Calculated properties

| Compound | System | Method | Remark | Result |
|---|---|---|---|---|
| bare CoSi2(111), ending in a Si-Co-Si trilayer | ordered monolayer of the carboxylic acid C11H5F17O2 (R-COOH → RCOO* + ½ H2, R = 1H,1H,2H,2H-perfluorodecyl), 2.73 molecules per nm², 1 per cell | r2SCAN+rVV10 on rev-vdW-DF2 geometries | this kind of calculation missed its lab check; such changes were mostly too negative | change in work function on coating -1.45 eV |
| bare Ni(111) substrate | ordered monolayer of the amine C12H27N (R-NH2 → RNH2*, R = dodecyl), 3.85 molecules per nm², 1 per cell | rev-vdW-DF2 | this kind of calculation missed its lab check; such changes were mostly too negative | change in work function on coating -2.70 eV |
| bare Au(111) | ordered monolayer of the alkyne C8H6 (R-C≡CH → RCC* + ½ H2, R = phenyl), 3.92 molecules per nm², 2 per cell | rev-vdW-DF2 | this kind of calculation missed its lab check; such changes were mostly too negative; without the herringbone reconstruction | change in work function on coating -1.80 eV |
| clean ZrN(100) surface | ordered monolayer of the carboxylic acid C19H38O2 (R-COOH → RCOO* + ½ H2, R = octadecyl), 4.77 molecules per nm², 1 per cell | r2SCAN+rVV10 on rev-vdW-DF2 geometries | this kind of calculation missed its lab check; such changes were mostly too negative | change in work function on coating 0.27 eV |
| anatase-type TiO2 with a clean exposed (101) plane | ordered monolayer of the thiol C7H8S (R-SH → RS* + H*, R = benzyl, H* on a surface anion), 3.45 molecules per nm², 2 per cell | optB88-vdW on rev-vdW-DF2 geometries | this kind of calculation missed its lab check; such changes were mostly too negative; protons moved, so the layer isn't quite the equation's product | change in work function on coating (the step in the vacuum level, with no band bending) -1.50 eV |
| bare GaN(10-10) | ordered monolayer of the alcohol C18H38O (R-OH → RO* + H*, R = octadecyl, H* on a surface anion), 4.06 molecules per nm², 2 per cell | rev-vdW-DF2 | this kind of calculation missed its lab check; such changes were mostly too negative | change in work function on coating (the step in the vacuum level, with no band bending) -0.36 eV |
| bare tetragonal SrTiO3(001), TiO2-ended | ordered monolayer of the phosphonic acid C10H6F17O3P (R-PO(OH)2 → RPO3H* + H*, R = 1H,1H,2H,2H-perfluorodecyl, H* on a surface anion), 2.2 molecules per nm², 2 per cell | r2SCAN+rVV10 on rev-vdW-DF2 geometries | this kind of calculation missed its lab check; such changes were mostly too negative | change in work function on coating (the step in the vacuum level, with no band bending) 0.04 eV |
| bare AlN(10-10) | ordered monolayer of the thiol C11H24OS (R-SH → RS* + H*, R = 11-hydroxyundecyl, H* on a surface anion), 4.32 molecules per nm², 2 per cell | optB88-vdW on rev-vdW-DF2 geometries | this kind of calculation missed its lab check; such changes were mostly too negative | change in work function on coating (the step in the vacuum level, with no band bending) -0.36 eV |